DFT results

Ca<sub>2</sub>Sn(101) deposited on KErTe<sub>2</sub>(10-14); r²SCAN+rVV10; separation work 0.734 J m-2; d<sub>min</sub> (film–substrate) 3.03 Å; interface dipole (ID) -0.126 eV
As<sub>2</sub>O<sub>5</sub>(101) deposited on SrGeTeO<sub>6</sub>(0001); r²SCAN+rVV10; separation work 1.17 J m-2; d<sub>min</sub> (film–substrate) 1.65 Å; interface dipole (ID) 3.51 eV
P63/mmc Ti2AlC(0001) on P4/mmm CoPt(101); r²SCAN+rVV10; separation work 5.29 J m-2; d<sub>min</sub> (film–substrate) 2.47 Å
Pm-3m RbAu(110) on P213 RuGe(110); r²SCAN+rVV10; separation work 1.21 J m-2; d<sub>min</sub> (film–substrate) 2.47 Å; interface dipole (ID) -2.88 eV
YN(100) deposited on GaP(100); r²SCAN+rVV10; separation work 1.20 J m-2; d<sub>min</sub> (film–substrate) 1.97 Å; interface dipole (ID) -1.86 eV
I4/mmm Ba2SnO4(001) on R-3 CaPdF6(11-20); r²SCAN+rVV10; separation work 0.737 J m-2; d<sub>min</sub> (film–substrate) 2.54 Å; interface dipole (ID) -3.17 eV
ZrSi(001) deposited on Au(111); r²SCAN+rVV10; separation work 2.86 J m-2; d<sub>min</sub> (film–substrate) 2.45 Å; contact potential -1.61 eV
PbTi<sub>3</sub>O<sub>7</sub>(001) deposited on BP(111)B; r²SCAN+rVV10; separation work 1.28 J m-2; d<sub>min</sub> (film–substrate) 1.36 Å; interface dipole (ID) -1.59 eV
LaGa<sub>2</sub>(0001) deposited on Cu<sub>2</sub>HgSiS<sub>4</sub>(010); r²SCAN+rVV10 (remark: this method failed a lab check: work of separation); separation work 2.31 J m-2
NbSb<sub>2</sub>(001) deposited on bcc W(110); r²SCAN+rVV10; separation work 4.31 J m-2; d<sub>min</sub> (film–substrate) 2.61 Å; contact potential -1.25 eV
Ba<sub>3</sub>P<sub>4</sub>(010) deposited on CaNb<sub>2</sub>O<sub>6</sub>(100); r²SCAN+rVV10; separation work 1.29 J m-2; d<sub>min</sub> (film–substrate) 2.52 Å
BiI<sub>3</sub>(01-12) deposited on ZrSe<sub>3</sub>(001); r²SCAN+rVV10; separation work 0.191 J m-2; d<sub>min</sub> (film–substrate) 3.61 Å; interface dipole (ID) 0.229 eV